Formula & Case & Functional & Remark & Al-C bond length within the adsorbate [Å] & C-H bond length within the adsorbate [Å] \\
\hline
Al(CH3)2 adsorbed on the Al-terminated Al3Ta(110) surface pre-covered by 7.2 Br nm⁻² & 1.4 nm² cell & rev-vdW-DF2 & the surface itself rearranges; the layer has a lower arrangement that the search missed; may include a further rebuilding of the surface & 1.95 & 1.10 \\